DD-PBE0 on HSE06 geometries gives the silicon–lanthanum complex (Si_Zr–La_Zr) in monoclinic zirconia (charge 0, spin 1/2, about C1 symmetry, nucleus: Zr with 7 O at 2.06 to 2.28 Å, 2.19 Å from the atom with the most spin) (remark: a lower, rearranged state exists; the isotropic part lacks core polarization) an axial hyperfine parameter b of ⁹¹Zr (defined by A∥ = a + 2b) of -1.44 MHz.
r²SCAN on HSE06 geometries gives the carbon–carbon complex (C_O–C_O) in HZO (HfZrO4) in Pc, No. 7 (polar orthorhombic phase, Hf and Zr in alternate (001) planes, charge -1, spin 1/2, on the O site with 2 Hf and 2 Zr at a mean 2.19 Å and the O site with 2 Hf and 2 Zr at a mean 2.19 Å, about C1 symmetry, nucleus: Zr with 6 O at 2.04 to 2.76 Å and 2 C at 2.17 to 2.21 Å, 2.21 Å from the atom with the most spin) (remark: hardly checked against measurements for such a metal; this charge is never the stable one; the isotropic part lacks core polarization; in a test radical the isotropic part was over 25% off the all-electron value) an axial hyperfine parameter b of ⁹¹Zr (defined by A∥ = a + 2b) of 1.02 MHz.